At the DFT-r2SCAN level, Li$_{5}$TlS$_{4}$ [P$\bar{4}$m2, #115] shows an enthalpy of formation of -1.14 eV/atom.
At the DFT-r2SCAN level, Sc$_{3}$Pd$_{4}$ [R$\bar{3}$, #148] shows an enthalpy of formation of -0.92 eV/atom.